We ran r²SCAN on an O vacancy with added Se near the interface of amorphous SiO2 on amorphous InGaZnO4 (1.3 Å into the amorphous InGaZnO4 from interface 1) (remark: one site in one model; the glass itself may hold the carrier; includes a wider rearrangement of the stack; the same calculation in HSE06 missed its lab check) and found that its thermodynamic charge-state transition energy (+2/0) measured from the valence band top of amorphous InGaZnO4 is 1.02 eV.